Calculated properties

At the PBEsol level, Zr2Ni4ZnAl [P-3m1] (remark: without LO-TO splitting) shows a highest zone-center phonon frequency of 359 cm-1.